Compound & Symmetry & System & Method & Ionization potential (IP) [eV] \\
\hline
(101)-oriented BiGaPd$_{2}$Zr$_{2}$ surface & I$\bar{4}$2d & terminated by a half layer of Pd, with ZrBi, Pd and ZrGa beneath, from the bulk band edges & HSE & 4.2 \\
SrBiO2Br & Cmcm & (130) surface, ending in BiO2Br over Sr, from the bulk band edges & HSE & 5.8 \\
(001)-oriented K$_{4}$(H$_{6}$TeO$_{6}$)(P$_{4}$O$_{12}$)·2H$_{2}$O surface & C2/c & terminated by 2 H, with HO$_{2}$ (out of KH$_{2}$O$_{3}$), O and Te beneath, from the bulk band edges & r²SCAN & 6.9 \\
(001)-oriented CrP$_{4}$ surface & C2/c & terminated by 2 P, with Cr beneath, from the bulk band edges & HSE & 5.3 \\
Cu3VSeS3 & R3m & (10-11) surface, ending in half a plane of Cu over Se, from the bulk band edges & r²SCAN & 4.5 \\
(011)-oriented cuspidine-type Ga$_{2}$La$_{4}$O$_{9}$ surface & - & terminated by 2 O (out of 3 O), with O, O, 2 Ga, 2 La, O (out of 3 O) and O beneath, from the bulk band edges & r²SCAN & 6.5 \\
(112)-oriented scheelite-type MoSrO$_{4}$ surface & I4$_{1}$/a & O-terminated, with O beneath, from the bulk band edges & r²SCAN & 7.6 \\
(103)-oriented Ga$_{2}$InAg$_{3}$Se$_{6}$ surface & I$\bar{4}$ & terminated by 3 Ag, with Se beneath, from the bulk band edges & HSE & 5.8 \\
(0001)-oriented IrNiF$_{6}$ surface & P$\bar{3}$1c & terminated by a half layer of Ni, with 3 F beneath, from the bulk band edges & r²SCAN & 8.0 \\
(10$\bar{1}$1)-oriented VAg$_{6}$F$_{12}$ surface & R$\bar{3}$ & AgF$_{2}$-terminated, with Ag beneath, from the bulk band edges & r²SCAN & 6.3 \\
(1$\bar{2}$0)-oriented Zr$_{3}$Gd$_{4}$O$_{12}$ surface & P$\bar{1}$ & O-terminated, with O and 2 O beneath, from the bulk band edges & r²SCAN & 6.2 \\
CsCdAuS2 & Cmme & (111) surface, ending in half a plane of Au over Cs, from the bulk band edges & r2SCAN+rVV10 & 4.3 \\
Mg4CdS5 & I-4m2 & (001) surface, ending in half a plane of Cd over S, from the bulk band edges & HSE & 6.6 \\
(101)-oriented GaBr$_{2}$ surface & Pnna & Ga-terminated, with Br beneath, from the bulk band edges & HSE & 6.7 \\
(001)-oriented InTeS surface & P2$_{1}$/c & InTeS-terminated, with InTeS beneath, from the bulk band edges & r2SCAN+rVV10 & 5.3 \\
Y2SiO4(CO3) & P-1 & (010) surface, ending in O (out of OC) over C (out of OC) and O, from the bulk band edges & HSE & 8.8 \\
(010)-oriented Cd$_{2}$MgSe$_{3}$ surface & Imm2 & CdSe-terminated, with MgSe beneath, from the bulk band edges & HSE & 6.6 \\
AgCuAl2Se4 & I-42m & (001) surface, ending in Cu (out of AgCu) over 2 Se, from the bulk band edges & r²SCAN & 4.9 \\
(010)-oriented fergusonite NbLaO$_{4}$ surface & - & terminated by 2 O, with La beneath, from the bulk band edges & HSE & 7.9 \\
In4GeS4 & Pa-3 & (100) surface, ending in In over In and 2 S, from the bulk band edges & r²SCAN & 5.9 \\
(110)-oriented Ru$_{4}$ThP$_{12}$ surface & Im$\bar{3}$ & terminated by a half layer of P, with P beneath, from the bulk band edges & HSE & 5.0 \\
(011)-oriented K$_{2}$U$_{3}$O$_{20}$I$_{4}$ surface & P$\bar{1}$ & K-terminated, with O beneath, from the bulk band edges & r²SCAN & 5.5 \\
(013)-oriented HgNO$_{3}$I surface & Pnma & terminated by a half layer of I, with a half layer of O, a half layer of O, a half layer of N, a half layer of O, a half layer of Hg, a half layer of Hg, a half layer of O, a half layer of N, a half layer of O, a half layer of O, a half layer of I and I beneath, from the bulk band edges & r2SCAN+rVV10 & 7.2 \\
BiAsTe3 & P21/m & (10-2) surface, ending in Te over BiTe, As and Te, from the bulk band edges & HSE & 5.3 \\
(010)-oriented triclinic NbRbO$_{3}$ surface & - & terminated by a half layer of Rb, with O beneath, from the bulk band edges & HSE & 4.7 \\
(100)-oriented BiCaS$_{2}$F surface & P4/nmm & BiCaS2F-terminated, with BiCaS2F beneath, from the bulk band edges & r2SCAN+rVV10 & 4.9 \\
(22$\bar{1}$)-oriented BaO$_{6}$ surface & C2/c & O-terminated, with a half layer of O, a half layer of O and BaO beneath, from the bulk band edges & r²SCAN & 4.8 \\
(21$\bar{3}$4)-oriented WBa$_{3}$O$_{6}$ surface & R$\bar{3}$ & Ba-terminated, with Ba$_{2}$O$_{6}$ beneath, from the bulk band edges & r²SCAN & 4.3 \\
(010)-oriented orthorhombic SiS$_{2}$ surface & - & S-terminated, with Si beneath, from the bulk band edges & HSE & 6.9 \\
(111)-oriented monoclinic AgO surface & - & O-terminated, with 2 Ag beneath, from the bulk band edges & HSE & 6.8 \\
(01$\bar{1}$2)-oriented HfMgO$_{3}$ surface & R$\bar{3}$ & terminated by 2 O, with MgHf beneath, from the bulk band edges & HSE & 7.2 \\
(110)-oriented Cd$_{7}$MgTe$_{8}$ surface & F$\bar{4}$3m & terminated by a half layer of Cd$_{4}$Te$_{4}$, with MgCd$_{3}$Te$_{4}$ beneath, from the bulk band edges & r2SCAN+rVV10 & 5.7 \\